Calculated properties

Within r2SCAN molecular dynamics, the recoil ejection of Cl from the surface of chlorinated m-HfO₂(1̄11) with 2.3 singly coordinated and 6.9 bridging Cl per nm² (recoil of the topmost Cl atom (1 Cl-Hf bond to the surface) at 50° to the outward normal, random open azimuth, 1.31 nm² supercell at 0 K) (remark: not checked against measurements) is found to have an outward kinetic energy of the emitted chlorine atom far from the surface, estimated for a recoil of 9.236 eV of 0.11 eV, an outward kinetic energy of the emitted chlorine atom far from the surface, estimated for a recoil of 10.52 eV of 0.57 eV and an outward kinetic energy of the emitted chlorine atom far from the surface, estimated for a recoil of 11.96 eV of 1.12 eV.